HSE06 ΔSCF on r2SCAN+rVV10 geometries predicts that a C atom (in CH3; bonded to 3 H, and to Si of the surface) of reacted AlMe3 (split into C2H6Al (on O) and CH3 (on Si)) on OH-terminated amorphous SiO2 (4.1 OH nm⁻²) (0.69 nm⁻² coverage) (remark: its lab check passed, but had no case like this; one small patch, and a learned potential made the glass; the surface is metastable, as it has a lower form; other products may be lower) has a binding energy Eb of the carbon 1s level with respect to the vacuum level of the surface without adsorbates (calibrated to one measured line) of 290.62 eV.